Task: estimate the rev-vdW-DF2//r²SCAN+rVV10 result for MoO2Cl2 adsorbed on a full inhibitor layer of (dimethylamino)trimethylsilane (bound by SiMe3(NMe2) + H* → SiC3H9* + C2H7N; 3.4 per nm²) on amorphous InGaZnO4 surface with an OH density of 6.9 nm⁻² (1.16 nm² cell) (remark: not checked against measurements; one patch of a glass that a learned potential made; the slab has a lower form).
Answer: molecular adsorption energy (negative if bound) -0.27 eV